Computed values

gaseous P2H4, name: diphosphane by binary-encounter-Bethe (BEB) theory on G0W0 levels//ωB97X-D3(BJ) (remark: not checked against measurements) -> σ_ion (total, electron impact, 10 eV) 0.0313 Å², σ_ion (total, electron impact, 12 eV) 0.735 Å², σ_ion (total, electron impact, 15 eV) 2.17 Å², σ_ion (total, electron impact, 20 eV) 4.59 Å², σ_ion (total, electron impact, 30 eV) 7.65 Å², σ_ion (total, electron impact, 50 eV) 9.41 Å²
gaseous [LiI]2, name: lithium iodide dimer by binary-encounter-Bethe (BEB) theory on G0W0 levels//ωB97X-D3(BJ) (remark: not checked against measurements) -> σ_ion (total, electron impact, 10 eV) 0.344 Å², σ_ion (total, electron impact, 12 eV) 2.83 Å², σ_ion (total, electron impact, 15 eV) 6.26 Å², σ_ion (total, electron impact, 20 eV) 10.1 Å², σ_ion (total, electron impact, 30 eV) 14.1 Å², σ_ion (total, electron impact, 50 eV) 15.5 Å²
gaseous CHClBrI, name: bromochloroiodomethane by binary-encounter-Bethe (BEB) theory on G0W0 levels//ωB97X-D3(BJ) (remark: not checked against measurements) -> σ_ion (total, electron impact, 10 eV) 0.00924 Å², σ_ion (total, electron impact, 12 eV) 1.00 Å², σ_ion (total, electron impact, 15 eV) 3.44 Å², σ_ion (total, electron impact, 20 eV) 7.22 Å², σ_ion (total, electron impact, 30 eV) 11.9 Å², σ_ion (total, electron impact, 50 eV) 15.0 Å²
gaseous GeCl2(PMe3), name: dichloro(trimethylphosphine)germanium by binary-encounter-Bethe (BEB) theory on G0W0 levels//ωB97X-D3(BJ) (remark: not checked against measurements) -> σ_ion (total, electron impact, 10 eV) 0.400 Å², σ_ion (total, electron impact, 12 eV) 1.72 Å², σ_ion (total, electron impact, 15 eV) 4.89 Å², σ_ion (total, electron impact, 20 eV) 10.7 Å², σ_ion (total, electron impact, 30 eV) 18.5 Å², σ_ion (total, electron impact, 50 eV) 24.0 Å²
gaseous HfF(NMe2)3, name: tris(dimethylamido)fluorohafnium by binary-encounter-Bethe (BEB) theory on Hartree-Fock orbitals with an ωB97M-V threshold (remark: not checked against measurements) -> σ_ion (total, electron impact, 10 eV) 0.820 Å², σ_ion (total, electron impact, 12 eV) 1.84 Å², σ_ion (total, electron impact, 15 eV) 3.86 Å²